First-principles data

Q: What does DFT-PBEsol give for a two-dimensional crystal of GeSb₂SeTe₃?
A: The cell parameter a is 4.129 Å, the average nearest-neighbor distance is 2.913 Å and the thickness excluding van der Waals radii is 10.63 Å.

Task: estimate the DFT-PBEsol result for a two-dimensional crystal of GeBiSbTe₄.
Answer: cell parameter a 4.226 Å, average nearest-neighbor distance 2.971 Å, thickness excluding van der Waals radii 11.04 Å, shortest Ge–neighbor distance in the first coordination shell 2.807 Å and maximum first-shell Ge–neighbour separation r_max 2.807 Å

Task: estimate the DFT-PBE result for TiTaSiGe in Pmmm.
Answer: cell parameter a 3.611 Å, cell length b 4.665 Å, c 7.574 Å, calculated density 8.578 g/cc, average nearest-neighbor distance 2.602 Å and shortest Si–neighbor distance in the first coordination shell 2.589 Å

Task: estimate the rev-vdW-DF2 result for CdGeS₂ in I4/mcm (+2.4% biaxial strain in the (001) plane).
Answer: cell parameter a 8.609 Å, c 5.855 Å, calculated density 3.814 g/cc, average nearest-neighbor distance 2.445 Å, shortest Ge–neighbor distance in the first coordination shell 2.285 Å and maximum first-shell Ge–neighbour separation r_max 2.285 Å

Task: estimate the DFT-PBEsol result for a two-dimensional crystal of Sn₂GeMgO₄ (+1.6% uniaxial strain along a shortest lattice vector).
Answer: cell parameter a 4.069 Å, cell length b 6.961 Å, average nearest-neighbor distance 2.020 Å, thickness excluding van der Waals radii 2.330 Å, shortest Ge–neighbor distance in the first coordination shell 1.994 Å and maximum first-shell Ge–neighbour separation r_max 2.165 Å

Experimentally, Be2Ta (Fd-3m) at ambient pressure has a density of 8.95 g/cm³. Experimentally, Be2Ta (MgCu2 type, Fd-3m) at ambient pressure has a = 6.51 Å.
Task: estimate the DFT (r2SCAN) result for Be2Ta in Fd-3m (at 12 GPa).
Answer: cell parameter a 6.375 Å, calculated density 10.20 g/cc, average nearest-neighbor distance 2.383 Å, shortest Be–neighbor distance in the first coordination shell 2.254 Å, maximum first-shell Be–neighbour separation r_max 2.254 Å and dilatation ΔV/V -6.023 %

Q: What does DFT (r2SCAN) give for Hf3C2N in C2/m?
A: The cell parameter a is 14.15 Å, the cell length b is 3.249 Å, the c is 6.507 Å, the calculated density is 13.08 g/cc, the average nearest-neighbor distance is 2.284 Å and the angle between the a and c axes of the conventional cell is 103.3 °.

Task: estimate the DFT (r2SCAN) result for Si₃GeSn₂ in Imm2.
Answer: cell parameter a 4.099 Å, cell length b 4.129 Å, c 17.69 Å, calculated density 4.374 g/cc and average nearest-neighbor distance 2.481 Å

Q: What does DFT-PBEsol give for FePb₂TaO₆ in Fm3̄m?
A: The cell parameter a is 7.977 Å, the calculated density is 9.776 g/cc, the average nearest-neighbor distance is 2.153 Å, the shortest Pb–neighbor distance in the first coordination shell is 2.820 Å and the maximum first-shell Pb–neighbour separation r_max is 2.820 Å.

In experiments on unstrained MnAu2 (C11b, I4/mmm), a = 3.359, c = 8.746 Å. In experiments on unstrained MnAu2 (body-centred tetragonal, I4/mmm), the density is 15.33 g/cm³ (powder, Debye-Scherrer X-ray diffraction).
Q: What does DFT-PBEsol give for MnAu2 in I4/mmm (+0.8% biaxial strain in the (001) plane)?
A: The cell parameter a is 3.366 Å, the c is 8.562 Å, the calculated density is 15.37 g/cc, the average nearest-neighbor distance is 2.752 Å, the shortest Au–neighbor distance in the first coordination shell is 2.752 Å and the maximum first-shell Au–neighbour separation r_max is 2.899 Å.

Task: estimate the DFT-PBE result for Ga₅PAs₄ in R3m (+0.5% biaxial strain in the (0001) plane).
Answer: cell parameter a 4.050 Å, c 49.25 Å, calculated density 4.837 g/cc, average nearest-neighbor distance 2.461 Å, shortest P–neighbor distance in the first coordination shell 2.389 Å and maximum first-shell P–neighbour separation r_max 2.452 Å

Task: estimate the DFT-PBE result for Li₂MgSb₂O₇ in I4/mmm (at 3 GPa).
Answer: cell parameter a 3.906 Å, c 18.08 Å, calculated density 4.740 g/cc, average nearest-neighbor distance 2.022 Å, shortest O–neighbor distance in the first coordination shell 1.931 Å and maximum first-shell O–neighbour separation r_max 2.050 Å

Experimentally, unstrained HfN (cubic, Fm-3m) has a density of 13.94 g/cm³ (theoretical density).
Q: What does DFT-PBEsol give for HfN in P6₃/mmc (+3% biaxial strain in the (0001) plane)?
A: The cell parameter a is 3.224 Å, the c is 5.334 Å, the calculated density is 13.31 g/cc, the average nearest-neighbor distance is 2.290 Å, the shortest Hf–neighbor distance in the first coordination shell is 2.290 Å and the maximum first-shell Hf–neighbour separation r_max is 2.290 Å.

Measurements on Cr (Im-3m) find a = 2.88 Å (bulk) and a density of 7.1 g/cm³ (bcc, 293 K).
Task: estimate the DFT-PBEsol result for Cr in Im-3m.
Answer: cell parameter a 2.816 Å, calculated density 7.734 g/cc, average nearest-neighbor distance 2.439 Å, shortest Cr–neighbor distance in the first coordination shell 2.439 Å and maximum first-shell Cr–neighbour separation r_max 2.439 Å

When unstrained Nb2O5 (phase not stated) is measured, the density is 4.55 g/cm³.
Task: estimate the DFT-PBEsol result for Nb₂O₅ in Cmmm (+1% uniaxial strain along [001]).
Answer: cell parameter a 3.823 Å, cell length b 13.03 Å, c 3.892 Å, calculated density 4.552 g/cc, average nearest-neighbor distance 1.935 Å and shortest Nb–neighbor distance in the first coordination shell 1.897 Å

Q: What does DFT-PBE give for La₂PtAlSn₂ in Imm2 (+1.6% biaxial strain in the (001) plane)?
A: The cell parameter a is 4.517 Å, the cell length b is 4.518 Å, the c is 16.13 Å, the calculated density is 7.437 g/cc, the average nearest-neighbor distance is 2.898 Å and the shortest Sn–neighbor distance in the first coordination shell is 2.627 Å.

Experimentally, unstrained CoCr2O4 (Fd-3m) has a density of 5.14 g/cm³ (298 K).
Task: estimate the DFT (r2SCAN) result for CoCr₂O₄ in F4̄3m (-1.5% biaxial strain in the (111) plane).
Answer: cell parameter a 8.291 Å, calculated density 5.292 g/cc, average nearest-neighbor distance 1.959 Å, shortest Co–neighbor distance in the first coordination shell 1.947 Å, maximum first-shell Co–neighbour separation r_max 1.962 Å and strain component in the direction normal to (111) 1.266 %

Q: What does DFT-PBE give for Sr₂SiN₂Cl₂ in C2/m?
A: The cell parameter a is 10.86 Å, the cell length b is 4.245 Å, the c is 7.204 Å, the calculated density is 3.087 g/cc, the average nearest-neighbor distance is 2.278 Å and the angle between the a and c axes of the conventional cell is 101.7 °.

Q: What does PBE+D3(BJ) give for AuAlSSe in P3m1?
A: The cell parameter a is 4.045 Å, the c is 6.572 Å, the calculated density is 5.973 g/cc and the average nearest-neighbor distance is 2.338 Å.

Task: estimate the DFT-PBEsol result for Ba₃SeTe₂ in P6̄m2 (P-6m2 order with 38% unlike pairs).
Answer: cell parameter a 4.719 Å, c 12.33 Å, calculated density 5.212 g/cc and average nearest-neighbor distance 3.395 Å

Task: estimate the DFT-PBE result for Ir₁₁Ni in P6̄m2 (at 6 GPa).
Answer: cell parameter a 2.720 Å, c 26.32 Å, calculated density 21.39 g/cc, average nearest-neighbor distance 2.682 Å, shortest Ir–neighbor distance in the first coordination shell 2.575 Å and maximum first-shell Ir–neighbour separation r_max 2.729 Å

Q: What does DFT-PBE give for a two-dimensional crystal of CuTe?
A: The cell parameter a is 3.247 Å, the cell length b is 4.053 Å, the average nearest-neighbor distance is 2.611 Å and the thickness excluding van der Waals radii is 3.841 Å.

Task: estimate the DFT (r2SCAN) result for Mg₂ZnO₃ in P3̄m1.
Answer: cell parameter a 2.989 Å, c 7.302 Å, calculated density 4.762 g/cc, average nearest-neighbor distance 2.101 Å, shortest Zn–neighbor distance in the first coordination shell 2.137 Å and maximum first-shell Zn–neighbour separation r_max 2.137 Å

Q: What does DFT-PBE give for Mn₂Fe₃Ni₅ in P2/m (+3% biaxial strain in the (001) plane)?
A: The cell parameter a is 6.428 Å, the cell length b is 2.676 Å, the c is 7.202 Å, the calculated density is 7.833 g/cc, the average nearest-neighbor distance is 2.498 Å and the shortest Ni–neighbor distance in the first coordination shell is 2.477 Å.

Q: What does DFT-PBE give for Ru2PtCuAl2 in P4mm (remark: not the ground state)?
A: The cell parameter a is 2.954 Å, the c is 9.483 Å, the calculated density is 10.33 g/cc and the average nearest-neighbor distance is 2.576 Å.

Task: estimate the PBE+D3(BJ) result for MoReS2Te2 in P3m1 (-4.5% biaxial strain in the (0001) plane).
Answer: cell parameter a 3.136 Å, c 13.27 Å, calculated density 8.841 g/cc, average nearest-neighbor distance 2.492 Å, shortest S–neighbor distance in the first coordination shell 2.346 Å and maximum first-shell S–neighbour separation r_max 2.376 Å

Task: estimate the DFT-PBEsol result for GaVO₄ in Cmmm (at 15 GPa).
Answer: cell parameter a 6.173 Å, cell length b 6.364 Å, c 2.820 Å, calculated density 5.535 g/cc and average nearest-neighbor distance 1.844 Å

Q: What does DFT-PBE give for Ba₂Hf₂Se₃Te₃ in P6̄m2 (at 2 GPa)?
A: The cell parameter a is 7.424 Å, the c is 6.410 Å, the calculated density is 6.792 g/cc, the average nearest-neighbor distance is 2.933 Å, the shortest Hf–neighbor distance in the first coordination shell is 2.669 Å and the maximum first-shell Hf–neighbour separation r_max is 3.343 Å.

Task: estimate the PBE+U result for K₁₄Co₂O₉ in P3̄.
Answer: cell parameter a 7.529 Å and c 10.70 Å

Task: estimate the DFT-PBEsol result for W₇Mo in P4̄m2.
Answer: cell parameter a 5.037 Å, c 5.015 Å, calculated density 18.05 g/cc and average nearest-neighbor distance 2.587 Å

Q: What does DFT-PBE give for AlIn₃PAs₃ in Pm?
A: The cell parameter a is 5.990 Å, the cell length b is 4.246 Å, the c is 8.486 Å, the calculated density is 4.826 g/cc, the average nearest-neighbor distance is 2.536 Å and the angle between the a and c axes of the conventional cell is 90.10 °.

Task: estimate the DFT-PBE result for Fe2Co2PtNi7 in Pmm2 (+3% biaxial strain in the (001) plane).
Answer: cell parameter a 3.678 Å, cell length b 3.735 Å, c 10.22 Å, calculated density 9.883 g/cc, average nearest-neighbor distance 2.486 Å and shortest Co–neighbor distance in the first coordination shell 2.462 Å